First-principles data

According to r2SCAN meta-GGA, trigonal HgCd2S2Se in P3m1 (ε_biax = -0.8% in the (0001) plane) has a theoretical band-gap energy of 0.38 eV.